HSE06 gives interstitial Pd in FeSi-type RuSi (space group P213) (remark: an unsure finite-size correction; a lower state may be missing; this method missed its lab check on levels) a zero-phonon line energy E_ZPL for capture of a hole by the defect with charge -1 of 0.38 eV, a relaxation energy E_rel (hole capture, initial charge -1) of 0.09 eV, a PL band maximum ħω_max for radiative capture of a VBM hole in charge state -1 of 0.29 eV and an emission FWHM at room temperature for hole capture in charge state -1 of 0.16 eV.
TASK on r²SCAN geometries predicts that α-Ga2O3 (R-3c) with H on 1.04% of the O sites (6.5×10²⁰ cm⁻³) (periodic array of neutral dopants, at the undoped r2SCAN lattice, no spin-orbit coupling) (remark: not checked against measurements) has an EF − E_CBM of the pure host at equal electron concentration with a homogeneous compensating background charge of 0.825 eV.
r²SCAN+rVV10 predicts that a bilayer of GaSe-type In2SeTe (Te-In-In-Se from the bottom) on GaSe-type In2SeTe (Se-In-In-Te from the bottom) in AbbA CbbC stacking (sites lettered from the bottom, anions in capitals) (remark: not checked against measurements) has a relative energy with respect to AbbA BaaB stacking of 8.61 meV per unit cell, an interlayer distance between facing atomic planes of 3.440 Å, a wavenumber of the rigid-layer shear mode of 11.0 1/cm and a rigid-layer LBM frequency of 19.5 1/cm.
HSE06-D3//r²SCAN+rVV10 predicts that EtOH adsorbed on bare β-Si3N4(10-10) (coverage 0.76 per nm², intact) (remark: not checked against measurements; a bond of the surface opens) has an adsorption energy E_ads (negative = exothermic) of -2.08 eV.
HSE06 predicts that Au on Si's site next to Bi on Si's site in diamond cubic Si (space group Fd-3m) (charge -1, spin 1/2, about C1 symmetry, nucleus: Au with 3 Si at 2.35 to 2.38 Å and 1 Bi at 2.78 Å, part of the defect, 2.38 Å from the atom with the most spin) has a spin density integrated over the atom's Voronoi cell of 0.184 electrons, a s-projected spin magnetization within the atom's PAW sphere of -0.004 electrons, a p contribution to the site's PAW-sphere spin magnetisation of 0.086 electrons and an atomic d spin population ρd (PAW sphere) of 0.041 electrons.
RPBE//r²SCAN+rVV10 predicts that the reaction O(surface) + 2 HCl(g) → 2 Cl(surface) + H2O(g) on Cl-substituted SrO-terminated tetragonal SrTiO3(001), initially bare, with 5.0 O per nm² each swapped for 2 Cl (periodic surface cell, 1.21 nm² in area) (remark: not checked against measurements; a rebuilt layer, which a real surface needn't reach) has an avg. reaction energy, zero to current coverage of -2.18 eV and an incremental reaction energy, averaged from 2.5 per nm² up to this coverage of -1.49 eV.
r²SCAN+rVV10 predicts that the band of the torsion of CH3 bonded to C (one mode per cell) at the reacting site after the step O-H* + SiMe3(NEt2) → O-SiMe2(NEt2)* + CH4 on amorphous SiO2 with 4.1 OH/nm² (computational cell 1.5 nm² in area) (remark: not checked against measurements; one small patch, and a learned potential made the glass; the product may have lower forms; less sure, as it couples to atoms that were held) has a per-cell infrared absorption intensity for light polarized normal to the surface of 0.0 km/mol.
r2SCAN predicts that a pair made of a Ga-site vacancy and N incorporated on the O sublattice in β-gallium sesquioxide (with the Ga site 4-coordinated by O (⟨d⟩ = 1.84 Å) and the O site 3-coordinated by Ga (⟨d⟩ = 1.87 Å), net spin moment 0 μ_B at q = +2, 1 μ_B at q = +1) (remark: one charge is never the lowest (negative U); the same atoms are lower as another defect; it has rearranged away from the named sites; such energies were too low in their lab check) has a vertical photoionization energy for electron emission from charge state +1 of 2.78 eV.
B3LYP-D4/C-PCM with no outer waters gives the water-solvated [Ru(C5H7O2)(OH)3(H2O)] complex (octahedral, triplet, ligand bound by 2 carbonyl O; ligand, in any protonation state: acetylacetonate) an O–H bond length for the most positively charged H of 0.973 Å, a ZPE of 466.1 kJ mol⁻¹ and a CN_Ru of 6.
PBEsol predicts that the solute Co on the (111) surface of Ir (space group Fm-3m) (unreconstructed, with the B step (close-packed, with a triangular microfacet), on the vicinal (332) surface with terraces 12.5 Å wide, one Co per 8.1 Å of step, with Co in place of a top-layer Ir atom at the step's foot) (remark: converged only to about 0.04 eV) has a ΔΦ relative to the clean surface of 0.11 eV.
HSE06 gives missing Al atom near the interface of an Al2O3 film on Al0.25Ga0.75N(0001) (6.0 Å inside Al0.25Ga0.75N from its Ga-polar (0001) interface with Al2O3 (interface 1), bonded to 4 N) (remark: one site in one model; a metastable level; the defect moves or rebonds away from this site; this method missed its lab check; includes rebonding) a position of the vertical +3 → +2 level above the top of the valence band of Al0.25Ga0.75N of 2.21 eV, a relaxation energy after the vertical transition from charge +3 to +2 of 1.08 eV, a position of the vertical +2 → +3 level above the top of the valence band of Al0.25Ga0.75N of 0.08 eV, a relaxation energy after the vertical transition from charge +2 to +3 of 1.04 eV and an offset ΔQ of the potential energy minima in the configuration coordinate diagram, +3/+2 of 4.1 amu^½ Å.
RPBE on rescaled r²SCAN geometries predicts that a B interstitial in moly disilicide (space group I4/mmm) (B2H6/H2 atmosphere at 1 bar per gas, in the absence of compound formation) (remark: not checked against measurements) has a log₁₀ solubility of B (B/host atomic ratio) at 100 °C of -22.1, a log₁₀ solubility of B (B/host atomic ratio) at 400 °C of -10.1 and a log₁₀ solubility of B (B/host atomic ratio) at 800 °C of -4.4.
r²SCAN+rVV10 with PBEsol's Born charges and ε∞ gives KNbO3 with the perovskite structure ((111) film, in-plane biaxial strain of 0%, s.g. Cm, pseudocubic lattice vectors a ≤ b ≤ c, one domain, T = 0 K, at fixed strain) (remark: this method missed its lab check; functionals give different space groups; the cell is polar, so this may be a frozen ferroelectric's response; r2SCAN+rVV10 missed a lab check of how strain shifts anatase's soft mode) a P_ind normal to the film (E = 1 MV/cm, softer sense) of 4.60 μC/cm² and a stored energy density at an out-of-plane field of 1 MV/cm in the softer direction of 2.38 J/cm³.
r2SCAN gives an added Nb atom in titanium disilicide (space group Cmcm) (on a Ti site, having kicked out the Ti atom) a Bader charge on Nb of 0.95 e, a μ(Nb) of 0 μ_B, a relaxation volume ΔV_rel of 33.1 Å^3, a shortest Nb-Si interatomic distance of 2.57 Å and a shortest Nb-Ti interatomic distance of 2.82 Å.
RPBE//rev-vdW-DF2 gives SiH3 adsorbed on Si-terminated Mo3Si(110) precovered with 8.9 Cl per nm² (1.35 nm² cell) (remark: the same calculation in rev-vdW-DF2 missed its lab check on clean surfaces; the layer rearranges into a higher form than its reference, and a lower one may exist) a formation energy with SiH4(g) and H2(g) as reference states of 1.58 eV and a shift in adsorption energy vs. the clean surface (positive if weaker) of 2.25 eV.
B3LYP-D4/C-PCM gives H3O⁺-mediated hydrolysis of the Si–O bond of Si(OH)2F-OH in water (1 M etchant, 3 more waters treated explicitly, associative channel) (remark: this method missed its lab check; probably too high, as the hydronium must stay beside the bond) an increase in Gibbs energy at 25 °C across the pair of points setting the barrier in ωB97M-V of 61.6 kJ mol⁻¹.
r²SCAN+rVV10 gives wz-ZnO with a cation-site Mn concentration of 25% (cell relaxed to zero stress, single Zn36Mn12O48 SQS, all units switched together via the layered hexagonal phase) (remark: an electronic state is unsure) a saddle-point volume per cation site of 23.12 Å^3 and a c/a ratio at the transition state of 1.301.
LAK on r²SCAN geometries gives an O atom (bonded to 1 In and 2 Zn; 3.57 Å from the defect) at an O vacancy with one H 2.8 Å away (charge -1; as H on metal; the missing O was bonded to 1 In, 1 Ga and 2 Zn; the metals nearest to the vacant site are Ga at 1.5 Å, In at 1.8 Å, Zn at 2.7 Å, Zn at 2.9 Å and Zn at 3.0 Å) in amorphous multicomponent oxide with In, Ga and Zn cations in a mole ratio of 3:1:2 (remark: such values missed their lab check; a learned potential made the glass; it may ionize in a larger cell; metals trap two of the electrons, and in HSE06 such forms are almost never as stable as charge +1) a ¹⁷O quadrupole coupling constant (C_Q) of 3.70 MHz.
LAK on r²SCAN geometries predicts that a Ga atom (bonded to 4 O; 3.90 Å from the defect) at an O vacancy holding one H (charge +1; as H on metal; the missing O was bonded to 3 In and 1 Ga; nearest metals In at 2.1 Å, Ga at 2.2 Å, In at 2.2 Å, In at 2.5 Å and In at 3.4 Å) in amorphous In-Ga-O with In:Ga = 3:1 (remark: such values missed their lab check; a learned potential made the glass) has a ⁷¹Ga C_Q of -15.4 MHz.
harmonic transition-state theory on RPBE//rev-vdW-DF2 gives the reaction AlCpI* → AlI* + (Cp)* on Al/Rh-terminated RhAl(110) (remark: an adsorbate's ring lies on the surface, and has nearly left its metal) a log10 of the forward rate coefficient in s⁻¹ at 200 °C of 11.3, a log10 of the forward rate coefficient in s⁻¹ at 300 °C of 11.7 and a log10 of the forward rate coefficient in s⁻¹ at 400 °C of 12.0.
harmonic transition-state theory on rev-vdW-DF2 gives the reaction MoO2(acac)2* → MoO2(acac)* + acac* on Mo(110) precovered with 9.1 NH per nm² (1.75 nm² cell, acac: acetylacetonate) (remark: this method missed its lab check on clean surfaces' barriers; the layer rearranges into a higher form than its reference, and a lower one may exist; the layer has a lower arrangement that the search missed; the barrier may be too high, as the path starts above the reactants' lowest state; only an estimate, as no saddle converged; may be too fast, as any rise to the separated fragments isn't counted) a log10 of the forward rate coefficient in s⁻¹ at 200 °C of -10.8, a log10 of the forward rate coefficient in s⁻¹ at 300 °C of -6.5 and a log10 of the forward rate coefficient in s⁻¹ at 400 °C of -3.4.
rev-vdW-DF2 predicts that an ordered monolayer of the phosphonic acid C12H27O3P (R-PO(OH)2 → RPO3H* + ½ H2, R = dodecyl) on bare Re(0001) (3.81 molecules per nm², 1 per cell) (remark: this kind of calculation missed its lab check; such changes were mostly too negative) has a work function difference (coated minus uncoated) of -2.40 eV.
rev-vdW-DF2 gives the band of the antisymmetric Cu-N stretch of N bonded to two C and two Cu (mixed with the skeletal bend at N bonded to two C and two Cu; one mode per cell) at the reacting site after the step SiMe3(NMe2) → SiMe3* + NMe2* on pristine Cu(100) (computational cell 1.0 nm² in area) (remark: not checked against measurements; the product may have lower forms) a per-cell infrared absorption intensity for light polarized normal to the surface of 0.0 km/mol.
HISS gives interstitial H near the interfaces of the HfO2/SiO2/Si(001) structure (0.5 Å on the a-SiO2 side of interface 4, the lower (001) face of Si, +1 state bonded to 1 O, -1 state bonded to 1 Si) (remark: one site in one model; its rebonding leaves an atom further out short of a bond; its depth differs with its charge; the same calculation in HSE06 missed its lab check) an effective Hubbard correlation energy U of the defect at charge 0 of -1.50 eV.